Simulation summary

According to ωB97X-D3(BJ), the gas-phase protolysis NbF4I + HI → NbF3I2 + HF has a Nb-I distance (new bond, first product) of 2.60 Å, a MBO of the newly formed Nb–I bond in product 1 of 1.22, a Nb Hirshfeld charge (first product) of 0.82 e, a new H–F bond length in the second product of 0.93 Å and a Mayer's bond order for the new hydrogen-fluorine bond in the second-listed product of 0.97.